Calculated properties

r²SCAN+rVV10 run on Rb2CdCl2F2 (I4/mmm, #139) finished: rms displacement of Rb along c at 298 K = 0.142 Å, rms displacement of Rb perpendicular to c at 298 K = 0.130 Å, rms displacement of Cd along c at 298 K = 0.116 Å, rms displacement of Cd perpendicular to c at 298 K = 0.095 Å, rms displacement of Cl along c at 298 K = 0.119 Å, rms displacement of Cl perpendicular to c at 298 K = 0.143 Å